DFT results

| compound | case | theory | remark | energy of the molecule beside the bond before it reacts (relative to the free gas and the empty glass) [eV] |
|---|---|---|---|---|
| porous methylated silica glass (SiCOH) containing two CH3 groups per three Si (modeled by Si$_{27}$C$_{18}$O$_{45}$H$_{54}$) | reaction Si-O + H2 → Si-H + H-O of one molecule with one Si-O bond, one site picked for a low-lying TS, d(Si–O) = 1.62 Å, ∠Si–O–Si = 136°, attacked Si bound to 3 O + 1 C, leaving O to 2 Si | rev-vdW-DF2 on r²SCAN+rVV10 geometries | not checked against measurements; the glass is a bond-switching model | -0.11 |
| hydrogenated amorphous silicon carbonitride (SiCN:H) with 39% H (modelled as Si36N22C28H54) | reaction Si-N + CH3OH → Si-OCH3 + H-N of one molecule with one Si-N bond, at one 1.72 Å bond picked as typical, with the attacked Si bonded to 2 N and 2 C, and the leaving N to 3 Si at angles of 113° and 121° to the bond | r²SCAN on r²SCAN+rVV10 geometries | not checked against measurements; the glass is a bond-switching model | -0.28 |